Compound  Symmetry  Case  Theory  Remark  Result
BaHg2SnSe4  I222  -  DFT-r2SCAN  doubtful: it includes the strain energy of another functional's geometry  formation enthalpy -0.8 eV/atom
HfMn6Sn6  P6/mmm  spins ferromagnetic  DFT-PBEsol  -  magnetization M 1.0 μ_B/atom
SnS2  -  isolated sheet, biaxial strain ε∥ = +3%  TPSS  -  CBM depth below vacuum 5.3 eV
Mn6GeSi  P4/mmm  fixed Ru6GeSi cell  RPBE  -  average DOS within approximately ±0.2 eV of the Fermi level 0.875 states/eV per atom; spin polarization around the Fermi energy -40.50 %; largest local spin magnetic moment μ_spin 3.109 μ_B